Simulation summary

[r²SCAN+rVV10] PbCu2GeS4 (P3_121, No. 152): formation energy = -0.46 eV per atom
[r²SCAN] KLa2CuTe4 (P2/m, No. 10): net magnetic moment = 0.00 μB per atom
[r²SCAN+rVV10] Cs2YbI2Cl2 (I4/mmm, No. 139): volume = 39.5 Å³ per atom
[VASP (PBEsol with hybrid band edges)] gallium-doped 4H-SiC with a doping concentration of 10^17 cm⁻³, grown at 1200 °C, an anion share of 1 and a hydrogen pressure of 10^0 bar (remark: hydrogen from H2 or its compound with the anion, whichever gives it the lower chemical potential; in holes, at the solubility limit): log10 of the doping limit per cm³ = 14.50
[r²SCAN] BaPt3 (I41/amd): formation energy = -0.66 eV per atom
[r²SCAN] H|Si2|H at +0.7% strain with 17×10¹² electrons per cm²: Stark shift of the gap = -6 meV, gate voltage = 2.40 V, capacitance-equivalent thickness = 1.66 nm
[r²SCAN] Li2HfCu (P4/nmm, No. 129): volume = 17.9 Å³ per atom
[r²SCAN] Sr3NdNi4 (R-3m, No. 166): volume = 27.6 Å³ per atom
[r²SCAN] RbPbBiF6 (Cmcm): formation energy = -2.67 eV per atom
[r²SCAN] PbTaF7 (P-1, No. 2): formation energy = -3.23 eV per atom
[GGA-PBE] SrYTe2 (R-3m, No. 166): computed band gap = 0.00 eV
[VASP (PBEsol)] B-doped diamond (C) grown at 1700 °C with a dopant concentration of 10^18.4 cm⁻³ (remark: an upper limit): log10 of the compensating charge per cm³ = 12